Simulation summary

RbPbIrH6 in F-43m, no. 216 was studied in HSE06, where its D_calc equals 6.655 g/cm³, its average nearest-neighbor distance equals 1.925 Å, its cell length a equals 7.884 Å and its Rb-site bond length averaged over the 12 nearest neighbours equals 2.803 Å. CsAcTeSe in R3m (+1% uniaxial strain along [11-20]) was studied in r2SCAN, where its elastic strain energy equals 0.509 meV atom⁻¹ and its uniaxial stress (+ tensile, − compressive) equals 0.381 GPa. Within PBEsol+DMFT, γ-TiAl in P4/mmm, no. 123 is found to have a maximum dynamically screened moment of a d shell in the paramagnetic state of 0.307 Bohr magnetons, a maximum equal-time d-shell moment of 1.659 Bohr magnetons and an effective mass enhancement of 1.312. Within LDA (VWN), Co3PtN in Pm-3m (+2% biaxial strain in the (001) plane) is found to have a density of states within about 0.2 eV of the Fermi energy of 1.139 states/eV per atom, a spin polarization around the Fermi energy of -65.55 % and a largest single-site spin moment (m_max) of 1.533 Bohr magnetons.